Computed values

## monoclinic CuNiCa$_{3}$ (space group P2$_{1}$/m)
r²SCAN results
magnetic moment: 0.00 μB per atom